Si(110) surface with all other sites capped by H, band of the symmetric Si-Cl stretch of Cl bonded to Si (mixed with the motion of the slab's own bonds; Si-Si stretch of Si bonded to three Cl and Si; the lower in wavenumber of 2 such; one mode per cell) at the reacting site after the step SiCl4(g) → SiCl3* + Cl* (at two bonded surface atoms (bare Si and bare Si)), 1.3 nm² cell by r2SCAN+rVV10 (remark: the product may have lower forms; less sure, as it couples to atoms that were held) -> share of the named motion in the band 25 %
RuSi (Pm-3m), Ga migration by the vacancy mechanism, on Si's site, paired with a vacancy of Si by RPBE on r2SCAN geometries (remark: not checked against measurements; activation energies built on it missed their lab check) -> migration barrier (in all three dimensions) 1.64 eV, top of the highest hop in which the guest moves (above the lowest guest-vacancy pair) 1.64 eV